Simulation summary

Cl on O's site next to interstitial H in monoclinic ZrO2 (P21/c) (charge -1, spin 1/2, on the O site with 3 Zr at a mean 2.09 Å, about C1 symmetry, nucleus: Zr with 7 O at 2.05 to 2.34 Å and 1 Cl at 3.28 Å, 4.02 Å from the atom with the most spin) was studied in r²SCAN on HSE06 geometries (remark: not checked against measurements; the sign means little, as η is near 1), where its quadrupole coupling eQVzz/h of ⁹¹Zr equals -28.0 MHz.